First-principles data

Crystal, Theory, Remark, Hf-C bond length in the transition state (breaking bond) [Å], "Absolute value of the transition-state imaginary frequency, frozen slab [cm⁻¹]", net adsorbate charge at the transition state from Bader analysis [e], ZPE correction to the forward barrier [eV]
reaction Hf(CH3O)(MeCp)2* → Hf(CH3O)(MeCp)* + (MeCp)* on Si-terminated HfSi(210) (axes b < c < a), rev-vdW-DF2, DFT didn't follow the whole path, 2.81, 70, -0.14, -0.08